In4NAs3 (Pmm2, No. 25) by r2SCAN+D3(BJ)-ATM -> density of states within about 0.4 eV of the Fermi level 0.045 states/eV per atom
tetragonal GeP by GGA-PBEsol -> density of states within about 0.4 eV of the Fermi level 0.219 states/eV per atom
HfTiN (Cmmm) by optB88-vdW -> density of states within about 0.4 eV of the Fermi level 0.502 states/eV per atom, energy of mixing from Ti2N and Hf2N in the P42/mnm structure 4.766 meV/atom
Sc3Co6AlIn2 (C2/m, No. 12) by DFT-LDA -> density of states within about 0.4 eV of the Fermi level 0.533 states/eV per atom
ordered ScSe0.5S0.5 (R3m, No. 160) by GGA-PBEsol -> density of states within about 0.4 eV of the Fermi level 0.328 states/eV per atom
YCo2GeAs (Fmm2, No. 42) by WC -> density of states within about 0.4 eV of the Fermi level 0.634 states/eV per atom, spin polarisation near the Fermi level 8.55 %, largest spin moment on one atom 0.639 μB
YScSb (P4/nmm, No. 129) by rev-vdW-DF2 -> density of states within about 0.4 eV of the Fermi level 0.884 states/eV per atom
NbTa2Ru3 (Cmmm, No. 65) by r2SCAN+rVV10 -> density of states within about 0.4 eV of the Fermi level 0.849 states/eV per atom
MgHf2In3 (P2/m, No. 10) by GGA-PBEsol -> density of states within about 0.4 eV of the Fermi level 0.393 states/eV per atom
Hf3ZrS2 (P-3m1) by DFT-LDA -> density of states within about 0.4 eV of the Fermi level 0.366 states/eV per atom
Pt4Pd6LiCu (I4/mmm, No. 139) by r²SCAN -> density of states within about 0.4 eV of the Fermi level 1.234 states/eV per atom
MgMnPt2 (Pmmm, No. 47), at 3 GPa by TASK -> density of states within about 0.4 eV of the Fermi level 0.245 states/eV per atom, largest spin moment on one atom 4.269 μB
ordered Sc4ZrZn0.5Hg0.5 (I4/mmm, No. 139), +2% uniaxial strain along [110], other dimensions held by GGA-PBEsol -> density of states within about 0.4 eV of the Fermi level 1.375 states/eV per atom, energy relative to the unstrained cell 3.068 meV/atom, uniaxial stress, positive in tension 2.112 GPa
Ca2YSe3 (C2/m, No. 12) by HSE -> density of states within about 0.4 eV of the Fermi level 0.212 states/eV per atom
LaYSbBi (Cm, No. 8) by r²SCAN -> density of states within about 0.4 eV of the Fermi level 0.124 states/eV per atom
Fe3IrN (Pm-3m, No. 221) by rev-vdW-DF2 -> density of states within about 0.4 eV of the Fermi level 1.097 states/eV per atom, spin polarisation near the Fermi level -21.48 %, largest spin moment on one atom 2.306 μB
Ge3In2S6 (R3m, No. 160), on the lattice of Ge3Bi2S6 by r²SCAN -> density of states within about 0.4 eV of the Fermi level 0.165 states/eV per atom
GeSi11C2 (R3m), -1.6% uniaxial strain along [0001] by GGA-PBEsol -> density of states within about 0.4 eV of the Fermi level 0.120 states/eV per atom, energy relative to the unstrained cell 3.052 meV/atom, uniaxial stress, positive in tension -3.516 GPa
ReMo2S5Te (Cm, No. 8) by optB86b-vdW -> density of states within about 0.4 eV of the Fermi level 0.501 states/eV per atom
PdPtAs4 (P2_1/c, No. 14) by DFT-LDA (remark: doubtful) -> density of states within about 0.4 eV of the Fermi level 0.133 states/eV per atom
Mg2Sc4Pd3Zn3 (Imm2) by r²SCAN -> density of states within about 0.4 eV of the Fermi level 0.545 states/eV per atom, energy of mixing from Sc2PdZn and Mg2PdZn in the Fm-3m structure -20.30 meV/atom
Al8N5P3 (P3m1), on the lattice of Ga8N5P3 by DFT-LDA -> density of states within about 0.4 eV of the Fermi level 0.046 states/eV per atom
HfTa2V3C6 (P4mm) by SCAN -> density of states within about 0.4 eV of the Fermi level 0.511 states/eV per atom
ordered Sr0.5Ca0.5Sb2 (P-1, No. 2), +0.5% biaxial strain in the (001) plane by AM05 (remark: doubtful) -> density of states within about 0.4 eV of the Fermi level 0.322 states/eV per atom
α-Ti (P63/mmc) by SCAN+rVV10 -> density of states within about 0.4 eV of the Fermi level 1.145 states/eV per atom
Re2NiSn3 (Cmmm, No. 65) by GGA-PBEsol -> density of states within about 0.4 eV of the Fermi level 0.548 states/eV per atom, highest zone-centre vibration of the computed cell 223.2 cm⁻¹
Mn2FeCoAl8 (I4/mmm) by HSE -> density of states within about 0.4 eV of the Fermi level 0.177 states/eV per atom, spin polarisation near the Fermi level -35.78 %, largest spin moment on one atom 1.391 μB
LuScIn4S8 (C2/m) by optB88-vdW -> density of states within about 0.4 eV of the Fermi level 0.392 states/eV per atom
AlB2-type NbB2 (P6/mmm, No. 191) by r²SCAN -> density of states within about 0.4 eV of the Fermi level 0.330 states/eV per atom, Drude plasma energy (mean over directions) 8.648 eV, Drude plasma energy (in the basal plane) 8.518 eV, Drude plasma energy (along c) 8.903 eV, resistivity times mean free path, ρλ (mean over directions) 6.026 10⁻¹⁶ Ω m², resistivity times mean free path, ρλ (in the basal plane) 6.137 10⁻¹⁶ Ω m²
Lu2PdPtP2 (Cm) by r2SCAN+SOC -> density of states within about 0.4 eV of the Fermi level 0.339 states/eV per atom
BaIn2 (P6_3/mmc, No. 194) by r2SCAN+SOC (remark: doubtful) -> density of states within about 0.4 eV of the Fermi level 0.122 states/eV per atom
LaTaTe4 (Cmc21) by GGA-PBEsol (remark: doubtful: it relaxed to a cell whose proportions differ from the given one's by over 8%) -> density of states within about 0.4 eV of the Fermi level 0.457 states/eV per atom